Simulation summary

second intermediate in the aqueous cleavage of the In-O bond of In(OH)2(H2O)-OSi(OH)3 (a cluster model of a silicate of In) by H2O2 (keeping its O-O bond), 3 further explicit waters, etchant at 1 mol/L, a path on which the metal first binds the new group; at this point: with the bond whole and a new group other than water on the metal; ωB97M-V/SMD//B3LYP-D4; In-O WBO (bond to leaving group) 0.40; net atomic charge of the indium centre from intrinsic atomic orbitals 1.56 e; partial charge on the leaving oxygen from intrinsic atomic orbital analysis -1.06 e
the second transition state in the aqueous cleavage of the In-O bond of In(OH)2(H2O)-OIn(OH)2(H2O) (a cluster model of In2O3) by H3PO4, 3 further explicit waters, etchant at 1 mol/L, a path on which the metal first binds the new group; at this point: In-O forms and H transfer; ωB97M-V/SMD//B3LYP-D4; In-O WBO (bond to leaving group) 0.34; net atomic charge of the indium centre from intrinsic atomic orbitals 1.54 e; partial charge on the leaving oxygen from intrinsic atomic orbital analysis -0.90 e; In-O Wiberg bond order (forming bond) 0.21